DFT results

formula & space group & functional & result \\
\hline
Mg$_{3}$MoN$_{4}$ & Pmn2$_{1}$ & vdW-DF2 & ΔE$_{f}$ -1.24 eV atom⁻¹ \\
Hf2Ge & I4/mcm & r2SCAN+rVV10+SOC & ΔE$_{f}$ -0.75 eV atom⁻¹ \\
CaAuRuSi$_{2}$ & I-4m2 & MACE-MPA-0 (machine-learned potential) & lowest zone-center optical phonon frequency (negative if imaginary) 102.6 1/cm \\
Ca$_{2}$BiCl & R-3m & optB88-vdW & calculated VBM–CBM gap 0.38 eV \\